formula; space group; system; functional; remark; result
cubic aluminium; No. 225; cleavage through a sheet of Cr on Al sites in the (111) plane, 3.63 Cr per nm² or 1 per 4 primitive cells of the plane, neutral cell, cut between atomic planes 2.30 Å apart; DFT (r2SCAN); not checked against measurements; relaxed W_sep (total for the two surfaces) 1.984 J m-2
cubic nickel monoaluminide; No. 221; cleavage on the (111) plane, with a stepped cut in a cell of 4.05 × 7.01 Å; DFT (r2SCAN); not checked against measurements; Griffith work of fracture after relaxation (both fracture surfaces together, lowest-energy structure identified by r2SCAN) 4.27 J m-2
cubic common salt; No. 225; cleavage on the (110) plane, cut between atomic planes 1.98 Å apart, with Na and Cl outermost on both sides; HSE06 on r2SCAN geometries; not checked against measurements; relaxed W_sep (1×1 cell, total for the two surfaces) 0.677 J m-2
BaF2; Fm-3m; cleavage on the (110) plane, fluorite-type structure, with a stepped cut in a cell of 4.38 × 12.39 Å; PBEsol on rescaled r2SCAN geometries; not checked against measurements; Griffith work of fracture after relaxation (both fracture surfaces together, lowest-energy structure identified by r2SCAN) 0.818 J m-2
hexagonal cobalt metal; No. 194; cleavage through a sheet of interstitial H in the (0001) plane, 9.56 H per nm² or 1 per 2 primitive cells of the plane, neutral cell, cut between atomic planes 1.98 Å apart; r2SCAN on rescaled PBEsol geometries; not checked against measurements; relaxed W_sep (total for the two surfaces) 3.40 J m-2
hexagonal trisilicon tetranitride; No. 176; cleavage on the (10-11) plane, β-Si3N4-type structure, cut between atomic planes 0.26 Å apart, with N outermost on both sides; HSE06 on r2SCAN geometries; "not checked against measurements; may depend on the slab's thickness"; relaxed W_sep (1×1 cell, total for the two surfaces) 6.10 J m-2
TaN; Fm-3m; cleavage on the (100) plane, cut between atomic planes 2.20 Å apart, with Ta and N outermost on both sides, reconstructed in a cell of 4.40 × 4.40 Å; DFT (r2SCAN); "not checked against measurements; in r2SCAN the structure is unstable, or nearly so, even before it's strained; may depend on the slab's thickness; r2SCAN probably overstates the clean faces' magnetism"; Griffith work of fracture after relaxation (both fracture surfaces together, lowest-energy structure identified by r2SCAN) 1.647 J m-2
cubic copper; No. 225; cleavage through a sheet of Sn on Cu sites in the (110) plane, 2.77 Sn per nm² or 1 per 4 primitive cells of the plane, neutral cell, cut between atomic planes 1.26 Å apart; PBEsol on rescaled r2SCAN geometries; not checked against measurements; relaxed W_sep (total for the two surfaces) 3.16 J m-2